TiTaAlC in P-6m2, no. 187, neutral neon interstitial defect, 32-atom cell, chemical potentials of the pure elements by SG4 (remark: doubtful: it includes the strain energy of another functional's geometry) => formation enthalpy 5.32 eV
NbMo3Se6Te2 in P3m1, neutral Se vacancy (site 3 of 6), 36-atom cell, from the pure elements by HSE06 (remark: doubtful: it includes the strain energy of another functional's geometry) => formation enthalpy 3.21 eV
Ni2AuIn in P4/mmm, neutral In-on-Au antisite, 32-atom cell, from the pure elements by r²SCAN+rVV10 => formation enthalpy 0.09 eV
MgBeSe2 in Cm, neutral Mg vacancy (site 2 of 2), 48-atom cell, from the pure elements by r²SCAN => formation enthalpy 5.03 eV
TaPd₅Zn₄ in P4/mmm, no. 123, neutral zinc vacancy defect (site 1 of 2), 40-atom cell, chemical potentials of the pure elements by HSE06 (remark: doubtful: it includes the strain energy of another functional's geometry) => formation enthalpy 1.64 eV
LiCuIn₂Se₄ in I-42m, no. 121, neutral indium vacancy defect, 32-atom cell, chemical potentials of the pure elements by PBEsol (remark: doubtful) => formation enthalpy 3.51 eV
Y8SiBi3Te4 in R-3m, neutral Y vacancy (next to 3 Bi and 3 Te), 32-atom cell, from the pure elements by MACE-MPA-0 (machine-learned potential) => formation enthalpy 1.48 eV
Ga₃Al₂P₂As₃ in Cm, no. 8, neutral phosphorus vacancy defect (site 2 of 2), 30-atom cell, chemical potentials of the pure elements by MS-PBEl (remark: doubtful: it includes the strain energy of another functional's geometry) => formation enthalpy 3.65 eV
Ti₁₀VSb₅ in C2, no. 5, neutral antimony vacancy defect (next to 8 Ti and 2 V), 32-atom cell, chemical potentials of the pure elements by HSE06 (remark: doubtful: it includes the strain energy of another functional's geometry) => formation enthalpy 4.62 eV
Cu₃AlS₄ in I-42m, no. 121, neutral aluminum-on-copper antisite defect (site 1 of 2), 40-atom cell, chemical potentials of the pure elements by PBEsol => formation enthalpy -2.31 eV
Cu₇GaAl₄ in P-1, no. 2, neutral copper-on-aluminum antisite defect (next to 4 Al and 8 Cu), 24-atom cell, chemical potentials of the pure elements by r²SCAN+D3(BJ)-ATM (remark: doubtful) => formation enthalpy 0.07 eV
AuZn in P2₁3, no. 198, neutral hydrogen interstitial defect, in the zinc-rich limit, using a cell of 32 atoms by r²SCAN+D4 => formation enthalpy 0.93 eV
Zr₃TiN₄ in I4/mmm, no. 139, neutral nitrogen vacancy defect (next to 1 Ti and 5 Zr), 32-atom cell, chemical potentials of the pure elements by r²SCAN => formation enthalpy 3.53 eV
TiCu₉In₂ in C2/m, no. 12, neutral titanium-on-indium antisite defect, 36-atom cell, chemical potentials of the pure elements by PBEsol => formation enthalpy -0.40 eV
fluorite-type VH₂, neutral hydrogen vacancy defect, in the vanadium-rich limit, using a cell of 24 atoms by PBEsol => formation enthalpy 0.10 eV
Ca₄Ni₃Bi₈ in P-4m2, no. 115, neutral nickel vacancy defect (site 3 of 3), 30-atom cell, chemical potentials of the pure elements by HSE06 (remark: doubtful: it includes the strain energy of another functional's geometry) => formation enthalpy 0.16 eV